rVV10 predicts that BFCl2 (space group Cmcm) (at 3 GPa) (remark: without LO-TO splitting) has a highest zone-center phonon of 1203 cm-1.
PET-MAD-S 1.6 (machine-learned potential) predicts that tetragonal Cd2NF (space group I4_1/amd) (remark: without LO-TO splitting) has a highest zone-center phonon of 434 cm-1.
MACE-MPA-0 (machine-learned potential) predicts that trigonal HfTi2NbN4 (space group P3m1) (remark: without LO-TO splitting) has a highest zone-center phonon of 636 cm-1.
r2SCAN gives orthorhombic CsRbLi4BiSb (space group Pmm2) (4 GPa) (remark: without LO-TO splitting) a highest zone-center phonon of 439 cm-1.
PBEsol gives trigonal W2VSi2C5 (space group P3m1) (remark: without LO-TO splitting) a highest zone-center phonon of 790 cm-1.
SevenNet-l3i5 (machine-learned potential) gives tetragonal NiPtAl2 (space group P4/mmm) (uniaxial strain ε = -0.8% along [001]) (remark: doubtful: it relaxed to a cell whose proportions differ from the given one's by over 8%; without LO-TO splitting) a highest zone-center phonon of 335 cm-1.
HSE06 gives monoclinic Rb3NaAuICl2 (space group Pm) (remark: without LO-TO splitting) a highest zone-center phonon of 141 cm-1.
MACE-MPA-0 (machine-learned potential) gives trigonal TaSi2C3 (space group P3m1) (uniaxial strain ε = -1% along [0001]) (remark: without LO-TO splitting) a highest zone-center phonon of 733 cm-1.
HSE06+D3(BJ) predicts that monoclinic lithium fluorosulfonate (LiSO3F) (space group C2/m) (-0.75% (001) biaxial strain) (remark: without LO-TO splitting) has a highest zone-center phonon of 1371 cm-1.
PET-OMAD-S (machine-learned potential) gives trigonal Al3P2As (space group P3m1) (remark: without LO-TO splitting) a highest zone-center phonon of 429 cm-1.
PBEsol predicts that hexagonal Ti2Sn (space group P6_3/mmc) (4 GPa) (remark: without LO-TO splitting) has a highest zone-center phonon of 301 cm-1.
r2SCAN+rVV10 predicts that monoclinic In2PbCl2Br2 (space group C2/m) (remark: without LO-TO splitting) has a highest zone-center phonon of 187 cm-1.